Calculated properties

TiWO5 (Amm2) / MACE-MPA-0 (machine-learned potential) (remark: without LO-TO splitting) / top zone-centre optical mode 799 cm⁻¹
WSSe, ultrathin sheet, ε_biax = +1.6% in plane / SevenNet-l3i5 (machine-learned potential) / total energy per atom referenced to zero strain 7.509 meV/atom / mean in-plane 2D stress (positive = tensile) 2.379 N/m
W3ReS8 (P-6m2), at 4.5 gigapascals / PBE / calculated band-gap energy 0.0 eV
ordered PtSi0.25Ge0.75 (Pm), biaxially strained by +3% in the (100) plane / optB88-vdW / cell volume per atom 17 Å^3/atom